First-principles data

Si(100)-2×1 surface with one OH and one H per dimer and all OH groups aligned on one side of the row, reaction O-H* + O-SiH(NMe2)2* → (O)2SiH(NMe2)* + HNMe2 (later ligand exchange; following O-H* + SiH(NMe2)3 → O-SiH(NMe2)2* + HNMe2; the grafted Si is bonded to one O of the surface), computational cell spanning 1.18 nm^2 by HSE06-D3(BJ)//r2SCAN+rVV10 (remark: r2SCAN+rVV10 missed its lab check on barriers; may be largely strain) -> barrier height ΔE‡ 0.99 eV, reverse barrier from the adsorbed products 0.96 eV